With MACE-MPA-0+D3(BJ) (machine-learned potential), we obtain for MnS<sub>5</sub>Zn<sub>4</sub> (P3m1, trigonal) (biaxially strained by -0.8% in the (11-20) plane) an E(ε) − E(0) of 0.884 meV per atom and an average in-plane stress (tensile positive) of -0.893 GPa.
Calculations on O<sub>3</sub>TiV (R3c, rhombohedral) (biaxially strained by +1% in the (10-10) plane) with DFT (r2SCAN) yield a c of 14.18 Å, a ρ<sub>calc</sub> of 4.700 g cm⁻³, a mean nearest-neighbour distance of 1.955 Å, a shortest bond length from O to its first coordination sphere of 1.929 Å, a distance from O to its farthest first-shell neighbor of 2.121 Å and a lattice strain Δd/d<sub>0</sub> of the (10-10) planes of -1.018 %.
Calculations on YCrO4 (I41/a) (+2% biaxial strain in the (001) plane, other dimensions held) with PET-OMat-S (machine-learned potential) yield an E(ε) − E(0) of 10.04 meV per atom and an average in-plane stress (tensile positive) of 6.304 GPa.
Calculations on O<sub>7</sub>ScSi<sub>2</sub>Y (C2, monoclinic) with DFT-PBE yield a ρ<sub>calc</sub> of 3.654 g cm⁻³, a mean nearest-neighbour distance of 1.741 Å, a lattice parameter a of 6.750 Å, a lattice parameter b of 8.776 Å, a c of 4.735 Å and a conventional unit-cell parameter β of 101.9 deg.